Computed values

formula; symmetry; functional; absorption of a small sphere in water (400 to 700 nm) [μm²/μm³]; absorption of a small sphere in water (700 to 1350 nm) [μm²/μm³]
Rh₂In₂Ga; Immm; r2SCAN meta-GGA; 21; 7.4
Pd₂GaBi; Pmmn; r2SCAN meta-GGA; 17; 4.4
La2PtTe; P63/mmc; r²SCAN+rVV10; 11; 11
Ti2NbAuC; P4/mmm; r2SCAN meta-GGA; 13; 4.1
Sc6Rh5Al; Immm; r2SCAN meta-GGA; 21; 5.9
Ni₃Sn₂Se₂; R3̄m; r2SCAN meta-GGA; 14; 5.4
YRuRh₂Ga₄; R3̄m; r2SCAN meta-GGA; 16; 4.9
NbRuRhGa; F-43m; r2SCAN meta-GGA; 5.3; 3.4